PBEsol gives a neutral vacant Te site in NiTeS2 (R-3m) (supercell size: 28 atoms) a D(E) averaged from about 0.4 eV below to about 0.4 eV above E_F of 0.588 states/eV per atom.